Computed values

According to PBEsol ΔSCF on r2SCAN+rVV10 geometries, a surface Si atom (bonded to H and 2 Si, and to O of the adsorbate; level with the adsorbate-free surface's top heavy atom) beside reacted AlMe2(OiPr) (inserted into a surface Si-Si bond) on Si(100)-(2×1), with one H on each dimer atom (coverage 0.85 per nm²) (remark: its lab check passed, but had no case like this; other products may be lower) has an EB(Si 2p3/2) (adsorbate-free surface E_vac = 0, calibrated to one experimental line) of 105.25 eV and a Si 2p3/2 relative binding energy (substrate line set to zero) of 1.26 eV.